Calculated properties

PBEsol gives Pt/Ru(0001) (single adatom, B step, triangular microfacet) a nearest-neighbor Ru distance at the step foot of 2.55 Å, an atoms-in-molecules (Bader) charge at the step foot of -0.43 e and an absolute Hirshfeld spin magnetic moment at the base of the step of 0.00 Bohr magnetons.